RPBE on r2SCAN geometries predicts that vacancy-mediated migration of Ag in HfN (Fm-3m, no. 225) (on Hf's site, paired with a vacancy of Hf) (remark: not checked against measurements; activation energies built on it missed their lab check) has a barrier to long-range 3D migration of 3.36 eV and a highest saddle-point energy for solute jumps, relative to the most stable solute–vacancy pair of 0.41 eV.
RPBE on r2SCAN geometries gives Ta migration by the vacancy mechanism in Zr (P63/mmc) (on Zr's site, paired with a vacancy of Zr) (remark: not checked against measurements) a migration energy in the (001) plane of 0.92 eV, an upper bound on the migration barrier for three-dimensional diffusion of 1.09 eV, a highest saddle-point energy for solute jumps, relative to the most stable solute–vacancy pair of 0.92 eV and a solute–vacancy binding enthalpy at 0 K (positive when the pair is bound) of 0.07 eV.
r2SCAN predicts that Ar migration by the interstitial mechanism in diamond cubic Si (Fd-3m) (path: the lowest for long-range travel, charge 0) has a migration energy barrier of 1.19 eV.
RPBE gives the Si adatom on a ThSi2-type LaSi2(001) surface whose outermost layer is silicon (ideal cut, lowest-energy termination) (remark: the same calculation in r2SCAN missed its lab check on pure metals' adatoms; this ideal face wouldn't be stable in equilibrium) a migration barrier E_m along the faster of two orthogonal in-plane axes of 0.85 eV and a diffusion barrier along the slower of two orthogonal surface directions of 0.85 eV.
PBEsol gives As hopping between interstitial positions in monoclinic ZrO2 (path: the lowest for long-range travel within one plane, charge -1) (remark: not checked against measurements) a migration energy barrier of 1.89 eV, a migration volume ΔV_m = ∂E_m/∂P of 17.7 Å3, a slope of migration energy vs. tensile biaxial strain in the (001) plane of -66 meV/% and a strain derivative of the migration barrier for uniaxial stress along [100] (tensile strain positive) of -108 meV/%.
r2SCAN predicts that Ir divacancy in Ir (Fm-3m) (remark: this method missed its lab check on diffusion in compounds, but not in pure metals) has a migration energy barrier of 1.60 eV, an E_f + E_m of 4.87 eV and a migration energy referenced to the lowest-energy metastable state on the migration path of 1.27 eV.
RPBE predicts that the Rh adatom on fcc Rh(100) (ideal cut) (remark: the same calculation in r2SCAN missed its lab check) has a migration energy barrier of 0.88 eV and an activation energy of diffusion, formation plus migration of 1.53 eV.
PBEsol on r2SCAN geometries gives Pt migration by the vacancy mechanism in RuAl (Pm-3m) (on Ru's site, paired with a vacancy of Ru) (remark: not checked against measurements; activation energies built on it missed their lab check) a barrier to long-range 3D migration of 2.52 eV and a highest saddle-point energy for solute jumps, relative to the most stable solute–vacancy pair of 2.52 eV.
RPBE predicts that the Y vacancy on Al/Y-terminated C15 Al2Y(111) (ideal cut, lowest-energy termination) (remark: the same calculation in r2SCAN missed its lab check on pure metals' adatoms; uses lower magnetic states in which it wasn't relaxed; this ideal face wouldn't be stable in equilibrium) has a migration energy barrier of 0.69 eV and a diffusion activation energy including the defect formation energy, for the stoichiometric crystal at 300 °C of 0.87 eV.
r2SCAN predicts that P migration by the vacancy mechanism in MnP-type NiSi (Pnma) (path: the lowest for long-range travel, on Si's site, paired with a vacancy of Si) (remark: not checked against measurements) has a migration energy barrier of 1.49 eV.
PBEsol predicts that Cu migration by the vacancy mechanism in wurtzite BeO (P63mc) (path: the lowest for long-range travel within one plane, on Be's site, paired with a vacancy of Be, charge -2) (remark: not checked against measurements) has a migration energy barrier of 1.84 eV.
r2SCAN predicts that Cu on Al's site paired with one Al vacancy in Cu3Al (Pmmn) (with the a axis shorter than b) (remark: this method missed its lab check on diffusion in compounds; its lowest form is Cu vacancy plus 2 × Cu on Al's site) has an a-axis diffusion barrier of 0.98 eV, a diffusion activation energy Q along the a axis, defect formation plus migration, stoichiometric composition at 300 °C of 2.64 eV, an activation energy for a-axis migration, measured from the lowest-lying metastable configuration on the path of 0.85 eV, a transition-state energy for migration along the a axis, referenced to the unreconstructed defect of 0.80 eV, a b-axis migration barrier of 0.98 eV and a Q_b (formation plus migration), stoichiometric composition at 300 °C of 2.64 eV.
DD-PBE0 predicts that diffusion of the O vacancy along the (-101) twin boundary in monoclinic HfO2 (charge +2) (remark: not checked against measurements; no finite-size charge correction) has an activation energy for migration along [010] of 1.66 eV, an activation energy for migration along [-10-1] of 1.27 eV and a migration barrier along the easiest direction, referenced to bulk of 0.44 eV.
HSE06 predicts that Ti migration by the vacancy mechanism in cubic Y2O3 (Ia-3) (path: the lowest for long-range travel, on Y's site, paired with a vacancy of Y, charge -2) (remark: not checked against measurements) has a migration energy barrier of 2.77 eV.
PBEsol predicts that a monovacancy on the (310) surface of bcc tungsten (ideal cut) (remark: the same calculation in r2SCAN missed its lab check on pure metals' adatoms) has an E_m (∥ [001]) of 2.09 eV, a diffusion activation energy (formation + migration) along [001] of 2.38 eV, a hopping barrier across [001] of 2.75 eV and a Q (E_form + E_mig, diffusion ⊥ [001]) of 3.04 eV.
RPBE gives diffusion of the pair of substitutional Cl and a vacancy on Ni sites in bulk CsCl-type NiAl (remark: not checked against measurements) an activation energy for migration of 2.58 eV.
PBEsol gives the Y vacancy on Al-terminated D019 Al3Y(10-11) (ideal cut, lowest-energy termination) (remark: the same calculation in r2SCAN missed its lab check on pure metals' adatoms; its lowest form is Al vacancy plus Al on Y's site; a lower path may exist; this ideal face wouldn't be stable in equilibrium) a hopping barrier across [010] of 3.88 eV, a Q_⊥ (E_f + E_m) for diffusion perpendicular to [010], stoichiometric crystal at 300 °C of 4.42 eV and a diffusion barrier across [010] measured from the lowest-energy metastable state on the pathway of 3.45 eV.
r2SCAN gives vacancy-mediated migration of Ni in Ta (Im-3m, no. 229) (on Ta's site, paired with a vacancy of Ta) (remark: not checked against measurements) a barrier to long-range 3D migration of 1.46 eV, a highest saddle-point energy for solute jumps, relative to the most stable solute–vacancy pair of 1.46 eV and a solute–vacancy binding enthalpy at 0 K (positive when the pair is bound) of 0.42 eV.
RPBE gives diffusion of the Al vacancy along the Σ5 (310)[001] symmetric tilt grain boundary in CsCl-type IrAl (remark: not checked against measurements) an activation energy for migration along [001] of 0.91 eV, an activation energy for migration along [1-30] of 3.08 eV, a migration barrier along the easiest direction, referenced to bulk of -1.30 eV and a migration barrier in the easiest direction minus the bulk's, plus the segregation energy of -0.94 eV.
HSE06 on r2SCAN geometries gives W hopping between interstitial positions in IrO2 (P42/mnm, no. 136) (remark: not checked against measurements; a hybrid on so coarse a k-mesh is unreliable in a metal) an E_m along [001] of -4.24 eV.
r2SCAN gives diffusion of the Al vacancy along the metastable form of the coincidence interface of Al-terminated θ-CuAl2(001) with N-terminated WC-type TaN(0001) (matched at 3:15 surface cells, rotated by 15°, TaN strained by 0.1% and -3.7%) (remark: this method missed its lab check; an idealized interface; the clean interface may be only metastable; a lower structure may exist) an activation energy for migration along [010] of 1.79 eV, an activation energy for migration along [-100] of 1.79 eV, a migration barrier along the easiest direction, referenced to bulk of 1.23 eV and a migration barrier in the easiest direction minus the bulk's, plus the segregation energy of -0.11 eV.
PBEsol gives the Ni adatom on Si-terminated fluorite NiSi2(111) (ideal cut, lowest-energy termination) (remark: the same calculation in r2SCAN missed its lab check on pure metals' adatoms; a lower path may exist; this ideal face wouldn't be stable in equilibrium) a migration energy barrier of 1.61 eV.
r2SCAN predicts that Al vacancy in Al3Ti (I4/mmm) (D022 structure) (remark: this method missed its lab check on diffusion in compounds) has a migration barrier in the basal plane of 0.93 eV, an E_a for diffusion in the a–b plane, formation energy included, stoichiometric material at 300 °C of 3.31 eV, a migration energy in the basal plane, referenced to the lowest-energy metastable state on the migration path of 0.66 eV, a c-axis migration barrier of 1.34 eV and an activation enthalpy for diffusion parallel to c, ΔH_f + ΔH_m, at stoichiometry and 300 °C of 3.71 eV.
PBEsol predicts that Al–vacancy pair on the Ca sublattice in Al4Ca (I4/mmm, no. 139) (remark: the same calculation in r2SCAN missed its lab check on diffusion in compounds; a lower path may exist) has a migration barrier in the basal plane of 1.92 eV and an E_a for diffusion in the a–b plane, formation energy included, stoichiometric material at 300 °C of 2.93 eV.